First-principles data

[DFT-HSE06] La₅Y₅Th₅H₄O₂₀F₆ (Cm): volume per atom = 14.4 Å³/atom
[DFT-r2SCAN] Pt₄Ga₃Ge₄ (R3̄m): volume per atom = 17.3 Å³/atom
[r²SCAN+U] Cr₅O₁₂ (Ia3̄d): volume per atom = 13.1 Å³/atom
[DFT-r2SCAN] Cu₃Nb₄O₁₄ (P2₁/c): volume per atom = 11.1 Å³/atom
[DFT-r2SCAN] HfW₃C₄ (R3m): volume per atom = 10.7 Å³/atom
[r²SCAN+rVV10] Li8Zn4Al2VSbS16 (P2): volume per atom = 20.1 Å³/atom
[r²SCAN+rVV10] K7NaSr8PbSn7HCl38F (P1): volume per atom = 26.2 Å³/atom
[DFT-r2SCAN] LaAg₇Zn₅ (Imm2): volume per atom = 17.5 Å³/atom